Computed values

[DFT-r2SCAN] V3Zn2N in P4132, neutral point defect Vac_Zn, 24-atom simulation cell: average outward movement of the atoms coordinating the defect site = -0.027 Å, largest atomic shift in the host crystal = 0.227 Å
[DFT-r2SCAN] ScGa3Al2N6 in P-4m2, neutral point defect V_Al, 48-atom simulation cell: average outward movement of the atoms coordinating the defect site = 0.522 Å, largest atomic shift in the host crystal = 0.824 Å
[DFT-r2SCAN] ordered Cd0.75Zn0.25S0.125Se0.875 in P3m1, neutral point defect V_Se (site 4 of 7), 48-atom simulation cell: average outward movement of the atoms coordinating the defect site = -0.543 Å, largest atomic shift in the host crystal = 0.751 Å
[DFT-r2SCAN] Pd5SnGe in P4/mmm, neutral point defect V_Pd (11-fold site), 28-atom simulation cell: average outward movement of the atoms coordinating the defect site = -0.046 Å, largest atomic shift in the host crystal = 0.079 Å
[DFT-r2SCAN] Au2Cu2Sn in I4mm, neutral Cu vacancy (9-fold site), 25-atom cell: average outward movement of the atoms coordinating the defect site = -0.044 Å, largest atomic shift in the host crystal = 0.093 Å
[DFT-r2SCAN] ordered Cd0.25Hg0.75Se0.75Te0.25 in R3m, neutral point defect V_Cd, 32-atom simulation cell: average outward movement of the atoms coordinating the defect site = -0.222 Å, largest atomic shift in the host crystal = 0.386 Å
[DFT-r2SCAN] MgY3Ag4 in P4/mmm, neutral point defect V_Mg, 32-atom simulation cell: average outward movement of the atoms coordinating the defect site = 0.123 Å, largest atomic shift in the host crystal = 0.126 Å
[DFT-r2SCAN] WMo3 in Pm-3n, neutral Mo vacancy, 32-atom cell: average outward movement of the atoms coordinating the defect site = -0.031 Å, largest atomic shift in the host crystal = 0.108 Å
[DFT-r2SCAN] Hf6C in P-31m, neutral point defect V_Hf, 28-atom simulation cell: average outward movement of the atoms coordinating the defect site = 0.066 Å, largest atomic shift in the host crystal = 0.114 Å
[DFT-r2SCAN] ordered Hf1.5Zr0.5Rh in P4/mmm, neutral point defect Zr_Hf (13-fold site), 24-atom simulation cell: average outward movement of the atoms coordinating the defect site = 0.009 Å, largest atomic shift in the host crystal = 0.016 Å
[DFT-r2SCAN] MgAu2Bi in P4/mmm, neutral point defect Au_Mg, 32-atom simulation cell: average outward movement of the atoms coordinating the defect site = 0.086 Å, largest atomic shift in the host crystal = 0.131 Å
[DFT-r2SCAN] ordered Cd0.5Zn1.5SnO4 in R-3m, neutral point defect Cd_Sn, 28-atom simulation cell: average outward movement of the atoms coordinating the defect site = 0.162 Å, largest atomic shift in the host crystal = 0.278 Å
[rVV10] Al2B5N7 in Cm, neutral point defect V_B (site 2 of 3), 42-atom simulation cell: average outward movement of the atoms coordinating the defect site = -0.057 Å, largest atomic shift in the host crystal = 0.486 Å
[DFT-PBEsol] Mg2MnRh3 in P4/mmm, neutral point defect Mn_Rh (8-fold site), 24-atom simulation cell: average outward movement of the atoms coordinating the defect site = 0.070 Å, largest atomic shift in the host crystal = 0.070 Å
[DFT-HSE06] AlB6N7 in C2, neutral point defect V_Al, 56-atom simulation cell: average outward movement of the atoms coordinating the defect site = -0.002 Å, largest atomic shift in the host crystal = 0.057 Å
[DFT-r2SCAN] TaNb2Mn3 in P4/mmm, neutral point defect V_Mn (next to 4 Nb and 4 Ta), 24-atom simulation cell: average outward movement of the atoms coordinating the defect site = -0.035 Å, largest atomic shift in the host crystal = 0.037 Å
[DFT-r2SCAN] Y5Ni2As in Fmmm, neutral point defect V_Ni, 32-atom simulation cell: average outward movement of the atoms coordinating the defect site = 0.046 Å, largest atomic shift in the host crystal = 0.120 Å
[rev-vdW-DF2] SnPtS4 in P3m1, neutral point defect Sn_Pt, 24-atom simulation cell: average outward movement of the atoms coordinating the defect site = 0.167 Å, largest atomic shift in the host crystal = 0.183 Å
[DFT-r2SCAN] WRhPt14 in P4/mmm, neutral point defect V_Pt (site 2 of 5), 32-atom simulation cell: average outward movement of the atoms coordinating the defect site = -0.046 Å, largest atomic shift in the host crystal = 0.075 Å
[DFT-r2SCAN] Ti2Ru3Ga in P-3m1, neutral Ti-on-Ru antisite (next to 1 Ga, 6 Ru and 7 Ti), 36-atom cell (remark: doubtful: the result may have an error that comes from the set-up or the analysis): average outward movement of the atoms coordinating the defect site = 0.020 Å
[DFT-r2SCAN] SnSiGe2 in Pm, neutral Sn-on-Ge antisite (next to 3 Ge and 1 Sn), 32-atom cell: average outward movement of the atoms coordinating the defect site = 0.131 Å, largest atomic shift in the host crystal = 0.132 Å
[DFT-r2SCAN] ordered Mg0.25Cd0.375Zn0.375S in Pm, neutral point defect V_Cd (site 2 of 3), 32-atom simulation cell: average outward movement of the atoms coordinating the defect site = -0.130 Å, largest atomic shift in the host crystal = 0.176 Å
[DFT-r2SCAN] ordered W0.5Mo0.5Ru2Ir in Amm2, neutral point defect V_Mo, 32-atom simulation cell: average outward movement of the atoms coordinating the defect site = -0.021 Å, largest atomic shift in the host crystal = 0.078 Å
[DFT-r2SCAN] MgS in F-43m, neutral point defect V_Mg, 54-atom simulation cell: average outward movement of the atoms coordinating the defect site = 0.109 Å, largest atomic shift in the host crystal = 0.109 Å